{"compound": "methylated a-SiO₂ slab modeling SiOCH, bearing 2.8 Si-CH₃ groups and 1.4 OH groups per nm²", "system": "SiH2I2 adsorbed, 1.45 nm² supercell", "method": "r²SCAN+rVV10", "remark": "one patch of a glass that a learned potential made; the slab may have a lower form", "adsorption-induced change in cell dipole moment, positive with the positive end outward [e Å]": -0.10, "zero-point correction to the adsorption energy, ΔE_ZPE [eV]": 0.02, "adsorption entropy ΔS_ads at 250 °C and 1 bar, harmonic approximation [J/(mol K)]": -173}
{"compound": "MoS₂ monolayer", "system": "one impact of a neutral 5 eV Cl atom, incident along the normal, aimed at a point 0.1 Å from the highest Mo atom, on a line that passes 1.77 Å from S at the top and 1.80 Å from S at the top, slab at 0 K, depths below the host's highest atom, negative above it", "method": "r²SCAN molecular dynamics", "remark": "one trajectory, not a mean", "projectile depth d(t = 97.5 fs) [Å]": -1.94, "projectile depth d(t = 116.5 fs) [Å]": -2.51, "projectile depth d(t = 136 fs) [Å]": -3.06, "projectile depth d(t = 156.6 fs) [Å]": -3.61}
{"compound": "breakdown of CCCCC already adsorbed on ruthenium (101̄5) into CCC* and C2*", "method": "rev-vdW-DF2", "remark": "this method missed its lab check", "transition-state energy relative to the adsorbed reactant [eV]": 0.76}
{"compound": "t-Hf₀.₅Zr₀.₅O₂ (110) slab in vacuum (P42/nmc, 2 cation layers)", "system": "hafnium and zirconium occupying alternate planes, nothing adsorbed, symmetry not allowed to lower, indexed using cell edges of 3.6, 3.6 and 5.2 Å", "method": "one-shot HSE06 on r²SCAN+rVV10 orbitals and geometries", "remark": "not checked against measurements", "bulk energy of the parent phase with respect to monoclinic P21/c bulk [meV per cation]": 125.9}
{"compound": "clean molybdenum (110) surface", "system": "ordered monolayer of the phosphonic acid C11H25O4P (R-PO(OH)2 → RPO3H* + ½ H2, R = 11-hydroxyundecyl)", "method": "BEEF-vdW on rev-vdW-DF2 geometries", "remark": "not checked against measurements; a small difference, which magnifies errors", "incremental reaction energy per added molecule (3.58 → 4.09 nm⁻², negative if exothermic) [eV]": -3.1, "incremental reaction energy per added molecule (4.09 → 4.77 nm⁻², negative if exothermic) [eV]": -4.1}
{"compound": "the a fault with a vector of about [0.44 -0.38 0.5], which began as the Ni-rich antiphase boundary on (2 1 0) with displacement vector 1/2[1 -1 1] in CsCl-type NiAl", "method": "r²SCAN", "remark": "not checked against measurements; it slid to another displacement vector as it relaxed", "γ_APB, Δμ_Al = 0 relative to elemental Al [J m⁻²]": 1.638}
{"compound": "bare Rh(111)", "system": "Cl atom (bonded to 3 Rh of the surface) of reacted SiMe2Cl2 (split into C2H6ClSi (on Rh) and Cl (on Rh)), coverage 1.01 per nm²", "method": "r²SCAN ΔSCF on r²SCAN+rVV10 geometries", "remark": "its lab check passed, but had no case like this; other products may be lower", "chlorine 2p3/2 electron binding energy below the Fermi level after calibration against a single experimental peak [eV]": 198.65}
{"compound": "gas-phase reaction SnH3(CF3) → SnH3 + CF3", "method": "PBE0-D3(BJ)", "BDE at 298 K [kJ/mol]": 261.6, "ΔS of reaction at T = 298 K and p = 1 bar [J/(mol K)]": 164}
{"compound": "nitrogen substituting for oxygen in amorphous InGaZnO₄ with a low density of 5.53 g/cm³", "system": "O position, pre-defect bond distances (Å): 1.83 (Ga), 1.98 (Zn), 2.16 (In), 2.49 (Zn), EC − EF = 0, ref. ½N₂ and ½O₂", "method": "HSE06 (relaxed in HSE06)", "remark": "a learned potential made the glass; not checked against measurements, and a related check on crystals missed; one site in one model", "energy of formation for charge state +1 [eV]": 6.05, "energy of formation for charge state 0 [eV]": 4.55, "energy of formation for charge state -1 [eV]": 3.77}
{"compound": "a free-standing (011) film of 8 cation layers cut from polar orthorhombic (Pca21) HfO2", "system": "polar axis c, 1×2 cell, with 1 × (O²⁻ added on the positive face and O²⁻ taken off on the negative face) per 74 Å² cell", "method": "r²SCAN+rVV10", "remark": "the same calculation in HSE06 missed its lab check; the k-mesh can miss a band edge", "ionisation potential from the bulk valence band maximum at the positively polarised face [eV]": 6.43, "ionization energy from the bulk VBM at the negative polar surface [eV]": 6.65}
{"compound": "amorphous In-Ga-Zn-O (In:Ga:Zn = 1:2:1)", "system": "O atom (bonded to 1 In and 2 Ga; 3.19 Å from the defect) at an O vacancy holding two H (charge +2; as one H on metal and a hydroxyl; the missing O was bonded to 1 In, 2 Ga and 1 Zn; nearest metals Zn at 1.8 Å, In at 2.0 Å, Ga at 2.4 Å, Ga at 2.8 Å and Ga at 3.2 Å)", "method": "LAK on r²SCAN geometries", "remark": "such values missed their lab check; a learned potential made the glass; includes a lasting rearrangement of the glass", "¹⁷O NMR quadrupolar coupling parameter C_Q [MHz]": 5.00}
{"compound": "gas-phase reaction SnH3Cl → SnH3 + Cl", "method": "a collision-limit estimate on ωB97M-V//PBE0-D3(BJ)", "remark": "not checked against measurements", "log10 of the upper-bound first-order rate constant (s⁻¹) in the high-pressure limit at 200 °C": -26.3, "log10 of the upper-bound first-order rate constant (s⁻¹) in the high-pressure limit at 300 °C": -18.8, "log10 of the upper-bound first-order rate constant (s⁻¹) in the high-pressure limit at 400 °C": -13.6}
{"compound": "gaseous SnCl(OMe2)", "system": "name: chloro(dimethyl ether)tin", "method": "ωB97M-V//ωB97X-D3(BJ)", "remark": "not checked against measurements", "adiabatic ionization energy [eV]": 6.04}
{"compound": "NH₃ adsorbed at the bare WC(0001) surface terminated by W atoms", "system": "associative (non-dissociative) adsorption at 1.14 nm⁻²", "method": "r²SCAN+rVV10", "remark": "this method missed its lab check", "adsorption energy, defined as E(adsorbate/surface) − E(surface) − E(free adsorbate) [eV]": -1.33}
{"compound": "gas-phase dissociative ionization e⁻ + GeH(NMe2) → GeH⁺ + NMe2 + 2 e⁻", "method": "B2GP-PLYP-D3(BJ)//ωB97X-D3(BJ)", "remark": "not checked against measurements", "minimum energy thermochemically required for the reaction at 0 K [eV]": 11.13}
{"compound": "O interstitial in an amorphous Ga-Zn mixed oxide (Ga:Zn = 1:1 by moles of metal)", "system": "at a site where it rests at charge 0 as a peroxide ion, with O bonded to Ga at 1.94 Å, Zn at 2.05 Å, Zn at 2.06 Å, and O bonded to Zn at 1.95 Å, Zn at 2.33 Å, Zn at 2.41 Å, Fermi level at the conduction band minimum, against ½O2", "method": "HSE", "remark": "a learned potential made the glass; not checked against measurements, and a related check on crystals missed; a single hole may be bound too weakly; one site in one model", "energy of formation for charge state -1 [eV]": 0.02}
{"compound": "orthorhombic SrPtSn", "space_group": "Pnma, no. 62", "system": "crystal structure from r2SCAN, cell edges b, a, c in order of increasing length", "method": "HSE06 + Boltzmann transport with a constant mean free path", "remark": "the same calculation in r2SCAN missed its lab check; the mean Hall coefficient's sign depends on the scattering that is assumed", "low-field ordinary Hall constant at 295 K for a field applied along the a direction (positive if hole-like) [×10⁻¹⁰ m³/C]": 1.65, "ordinary RH (B ∥ b, B → 0, 295 K) [×10⁻¹⁰ m³/C]": -2.58, "ordinary weak-field Hall coefficient at 295 K with the field along the c axis (negative for electron-like carriers) [×10⁻¹⁰ m³/C]": -0.334, "ordinary ⟨RH⟩ (295 K, B → 0, orientation average) [×10⁻¹⁰ m³/C]": -0.420}
{"compound": "IrHCl₂⁺ formation from gas-phase IrHCl₃ (e⁻ + IrHCl₃ → IrHCl₂⁺ + Cl + 2e⁻)", "method": "ωB97M-V//ωB97X-D3(BJ)", "remark": "not checked against measurements", "minimum energy thermochemically required for the reaction at 0 K [eV]": 12.10}
{"compound": "aniline adsorbed on bare Cu2O(111)", "system": "associative (non-dissociative) adsorption at 0.81 nm⁻²", "method": "rev-vdW-DF2//r²SCAN+rVV10", "adsorption energy, defined as E(adsorbate/surface) − E(surface) − E(free adsorbate) [eV]": -1.56}
{"compound": "beta-Ga2O3", "space_group": "C2/m", "system": "Co on Ga's site, charge -1, spin 3/2, on the Ga site with 6 O at a mean 2.00 Å, about Cs symmetry, nucleus: Co with 6 O at 2.00 to 2.18 Å, part of the defect and with the most spin", "method": "HSE", "remark": "transition-metal guests' couplings missed their lab check; the orbital term is left out, and may be large", "isotropic hyperfine coupling constant of ⁵⁹Co [MHz]": -170, "anisotropic ⁵⁹Co hyperfine parameter b (A∥ = a + 2b) [MHz]": -25.2}
{"compound": "gas-phase reaction LaCl2Br → LaCl2 + Br", "method": "a collision-limit estimate on PBE0-D3(BJ)", "remark": "not checked against measurements", "log10 of the upper-bound first-order rate constant (s⁻¹) in the high-pressure limit at 200 °C": -33.5, "log10 of the upper-bound first-order rate constant (s⁻¹) in the high-pressure limit at 300 °C": -24.8, "log10 of the upper-bound first-order rate constant (s⁻¹) in the high-pressure limit at 400 °C": -18.7}
{"compound": "InAs", "space_group": "F-43m", "system": "Bi on As's site at the intrinsic stacking fault on (111), charge 0, relative to its site in the bulk", "method": "HSE06 on r²SCAN geometries (VASP)", "remark": "not checked against measurements", "relative defect energy ΔE at a hexagonal (h) site 0.4 Å from the fault mid-plane towards the anion-polar face [eV]": -0.005, "segregation energy in a hexagonally stacked layer 3.1 Å from the fault centre towards the cation face [eV]": -0.005}
{"compound": "amorphous SiOCN with 11% H (modelled as Si40O40N18C10H14)", "system": "one CO2 molecule, at one cell's lowest site, centred 3.1 Å from the nearest atom of the undisturbed glass, closest contact O to H 2.70 Å", "method": "r²SCAN+rVV10", "remark": "not checked against measurements; the glass is a bond-switching model; for the intact gas, which may also react with the glass", "solution energy E_sol (gas-phase reference, negative = bound) [eV]": -0.61, "ZPE correction to the solution energy [eV]": 0.02}
{"compound": "clean MgO(100) slab", "system": "adsorbed atomic O, θ = 0.71 nm⁻²", "method": "r²SCAN on r²SCAN+rVV10 geometries", "ΔE_vac relative to the adsorbate-free surface [eV]": 0.25}
{"compound": "fcc Cu Σ3(112)[11̄0] symmetrical tilt grain boundary with S solute", "system": "substitutional at a Cu site 2.5 Å from the GB plane, one solute per 0.63 nm²", "method": "r²SCAN", "remark": "this method missed its lab check", "E_seg vs. substitutional solute in bulk Cu (E_seg < 0: segregation favored) [eV]": -0.29}
{"compound": "orthorhombic NiSi", "space_group": "Pnma, no. 62", "system": "free-standing (001) nanofilm (thickness 0.84 nm), atomic layers: 12, termination: Si on Ni (both surfaces), as-cut outer layer spacing: 0.59 Å, adsorbate: F (ordered, top surface), coverage: 5.9 atoms/nm²", "method": "RPBE on rescaled r²SCAN geometries", "remark": "this method missed its lab check on elements' work functions", "electron work function W, mean of the top and bottom sides [eV]": 5.04}
{"compound": "gaseous AsH2(NEt2)", "system": "name: (diethylamino)arsine", "method": "ωB97X-D3(BJ)", "length of the shortest bond between central As and ligand H [Å]": 1.519, "max. central atom-ligand distance d(As-H) [Å]": 1.535, "As–N separation [Å]": 1.844, "H–As–H valence angle [deg]": 92, "minimum H-As-N angle [deg]": 98, "maximum bond angle θ(H-As-N) [deg]": 100}
{"compound": "strained Si(001)-2x1:Cl (+1.5% in-plane, negative for compression)", "system": "reaction Ge (second layer) + Si (top layer) → Ge (top layer) + Si (second layer) (direct exchange between the top two layers; the two bonded atoms swap places directly, with no adatom or vacancy to help), 2.44 nm² surface cell", "method": "HSE06-D3(BJ)//r²SCAN+rVV10", "remark": "not checked against measurements", "activation barrier [eV]": 3.45, "reverse reaction barrier [eV]": 3.12}
{"compound": "single N-for-O substitution in an amorphous oxide with cation composition In:Ga:Zn = 2:1:2", "system": "for EF at the conduction band minimum and ½N₂ and ½O₂ reservoirs, at the oxygen site formerly bound to gallium at 1.78 and 1.91 Å and indium at 2.15 Å", "method": "HSE06 (relaxed in HSE06)", "remark": "a learned potential made the glass; not checked against measurements, and a related check on crystals missed; one site in one model; the glass itself moved as HSE06 relaxed it", "energy of formation for charge state +1 [eV]": 5.37}
{"compound": "one Hf atom filling a single Mo vacancy 3.1 Å beneath the Si-terminated (112) facet of tetragonal-phase MoSi₂", "method": "RPBE on rescaled rev-vdW-DF2 geometries", "remark": "the same calculation in rev-vdW-DF2 missed its lab check on pure metals", "formation energy of substitutional Hf on the Mo site (referenced to the elemental solids) [eV]": 0.83, "E_seg (vs. equivalent site 5.0 Å deep, negative when this site is preferred) [eV]": -0.38}
{"compound": "rutile TiO₂ (201)[010] symmetric tilt grain boundary", "method": "HSE", "remark": "not checked against measurements; may depend on the cell's size", "EGB [J m⁻²]": 1.015}
{"compound": "gas-phase dissociative electron attachment e⁻ + ZnMe(CF3) → ZnMe + CF3⁻", "method": "r²SCAN-D4//ωB97X-D3(BJ)", "remark": "not checked against measurements", "minimum energy thermochemically required for the reaction at 0 K [eV]": 1.48}